Calculated properties

## wurtzite aluminum nitride (No. 186), substitutional B impurity at the Al site neighboring a substitutional Be impurity at the Al site, charge 0, spin 1/2, about C1 symmetry, nucleus: N with 1 B at 1.67 Å and 3 Al at 1.93 to 1.94 Å, 2.5 Å from the atom with the most spin
r2SCAN on HSE06 geometries results
remark: in a test radical the isotropic part was over 25% off the all-electron value
isotropic part of the nitrogen-14 hyperfine tensor: 17.4 MHz
¹⁴N anisotropic hyperfine constant b (A∥ = a + 2b): 5.14 MHz

## wurtzite gallium nitride (No. 186), substitutional B impurity at the Ga site neighboring a substitutional Mn impurity at the Ga site, charge 0, spin 2, about C1 symmetry, nucleus: N with 3 Ga at 1.92 to 1.94 Å and 1 Mn at 2.00 Å, 2.0 Å from the atom with the most spin
PBEsol on HSE06 geometries results
isotropic part of the nitrogen-14 hyperfine tensor: 2.57 MHz
¹⁴N anisotropic hyperfine constant b (A∥ = a + 2b): -0.61 MHz
¹⁴N nuclear quadrupole coupling constant: -0.85 MHz
N↑ − N↓ in the atom's Voronoi cell: 0.080 electrons

## BN (F-43m), interstitial H next to interstitial H, charge +1, spin 1/2, about C3v symmetry, nucleus: N with 1 H at 0.98 Å and 3 B at 1.54 Å, 3.71 Å from the atom with the most spin
HSE06 hybrid DFT results
remark: this charge is never the stable one
isotropic part of the nitrogen-14 hyperfine tensor: 5.68 MHz
¹⁴N anisotropic hyperfine constant b (A∥ = a + 2b): 1.36 MHz
¹⁴N nuclear quadrupole coupling constant: 1.54 MHz
ηQ: 0.00
N↑ − N↓ in the atom's Voronoi cell: 0.018 electrons
PAW-sphere s spin population of the atom: 0.002 electrons

## β-silicon nitride (No. 176), substitutional Pd impurity at the Si site, charge -2, spin 1, about Cs symmetry, nucleus: N with 2 Si at 1.62 to 1.64 Å and 1 Pd at 2.03 Å, 2.03 Å from the atom with the most spin, mean of 2 alike
PBEsol on HSE06 geometries results
isotropic part of the nitrogen-14 hyperfine tensor: 3.50 MHz
¹⁴N anisotropic hyperfine constant b (A∥ = a + 2b): 1.63 MHz
¹⁴N nuclear quadrupole coupling constant: -1.25 MHz
N↑ − N↓ in the atom's Voronoi cell: 0.118 electrons